Co<sub>3</sub>GeNiSi<sub>3</sub> (#38) was studied in PBEsol, where its mean interatomic distance between cobalt and its 6 nearest neighbouring atoms equals 2.354 Å.